Computed values

## Si(100)-(2×1), with one NH2 and one H on each dimer, and every NH2 on the same side of the row, C atom (in C5H2F6O2; bonded to O and 2 C, and to Si of the surface) of reacted hexafluoroacetylacetone (enol) (inserted into a surface Si-Si bond), coverage 0.85 per nm²
r2SCAN+rVV10 results
remark: other products may be lower
r(C-O): 1.42 Å
shortest C–C bond length: 1.51 Å
d_max(C–C): 1.54 Å
carbon–silicon bond distance to the surface: 1.97 Å
z − z(top heavy atom of the adsorbate-free surface): 0.0 Å

## β-Si3N4(0001) with 6.0 NH2 and 6.0 NH per nm², C atom (in a molecule with no bond to the surface; bonded to O and Co; one of 6 alike) of intact adsorbed dicobalt hexacarbonyl tert-butylacetylene, coverage 0.67 per nm²
r2SCAN+rVV10 results
r(C-O): 1.14 Å
r(C-Co): 1.78 Å
z − z(top heavy atom of the adsorbate-free surface): 3.1 Å

## alpha-Al2O3 (R-3c), C incorporated on the Al sublattice neighboring Ca incorporated on the Al sublattice (C_Al–Ca_Al), charge -3, C1 symmetry
RPBE at r2SCAN's lattice results
d_min(C–O) at the defect: 1.413 Å

## adsorbate-free Cu (100) facet, C atom (in C6H5CoO; bonded to O and Co, and to 2 Cu of the surface) of the adsorbed product of the step CoCp(CO)2 → Co(C5H5)(CO)* + CO*, coverage 0.99 per nm²
r2SCAN+rVV10 results
remark: the product may have lower forms
r(C-O): 1.20 Å
r(C-Co): 1.72 Å
minimum adsorbate–substrate bond length d(C–Cu): 2.04 Å
d_max(C–Cu_surf): 2.31 Å
z − z(top heavy atom of the adsorbate-free surface): 1.7 Å